{"formula": "bare α-quartz SiO₂(0001) surface, dangling bonds closed by siloxane bridges", "case": "band of the rock of CH3 bonded to N (mixed with the antisymmetric deformation of CH3 bonded to N; the highest in wavenumber of 4 such; one mode per cell) at the reacting site after the step SiMe3(NMe2) → SiMe3* + NMe2*, 1.4 nm² cell", "xc": "r2SCAN+rVV10", "remark": "the product may have lower forms", "share of the named motion in the band [%]": 51}